Simulation summary

ReS2TaTe2 in P-6m2 / PBE+D3(BJ) / D_calc: 9.487 g/cm³ / average nearest-neighbor distance: 2.590 angstrom / lattice parameter along the a axis: 3.337 angstrom / unit cell dimension c: 12.46 angstrom / ⟨d_NN⟩ (Ta site, 6-fold coordination): 2.474 angstrom
wurtzite AsB in P6_3mc / GGA-PBEsol / D_calc: 5.229 g/cm³ / average nearest-neighbor distance: 2.063 angstrom / lattice parameter along the a axis: 3.361 angstrom / unit cell dimension c: 5.565 angstrom / ⟨d_NN⟩ (As site, 4-fold coordination): 2.068 angstrom; vs observed: AsB (zincblende, F-43m): density = 5.22 g/cm³ (300 K)